Calculated properties

| Compound | Case | Theory | Remark | log D (base 10, D in cm²/s) at 100 °C with EF pinned at the CBM and trapping in the 0 charge state | log D (base 10, D in cm²/s) at 200 °C with EF pinned at the CBM and trapping in the 0 charge state | log D (base 10, D in cm²/s) at 300 °C with EF pinned at the CBM and trapping in the 0 charge state | log D (base 10, D in cm²/s) at 400 °C with EF pinned at the CBM and trapping in the 0 charge state |
|---|---|---|---|---|---|---|---|
| an O vacancy in amorphous InGaZnO4 (cooled at 270 K/ps) | 168-atom sample no. 1 | DD-PBE0 + transition-state theory with r2SCAN prefactors | a learned potential made the glass; not checked against measurements; the highest saddle's energy is only estimated; corrected for the glass's own relaxation | -27.8 | -21.8 | -17.8 | -15.0 |